Calculated properties

Crystal  Symmetry  Method  ΔH_f [eV per atom]
In2GaAsSb2  P-4m2  r²SCAN  -0.27